Calculated properties

Formula	Symmetry	Method	Remark	Result
InGa4Sb5	R3m	r²SCAN+rVV10	may be too low, without LO-TO splitting	highest phonon frequency ω_max 230 cm⁻¹
rock-salt SrTe	Fm-3m	r²SCAN+rVV10	-	highest phonon frequency ω_max 167 cm⁻¹; maximum ωLO(Γ) 167 cm⁻¹; ⟨ωph⟩ 98 cm⁻¹; Debye temperature θD from the average phonon frequency 188 K; width of the largest phonon bandgap 0 cm⁻¹; zero-point energy 18.3 meV per atom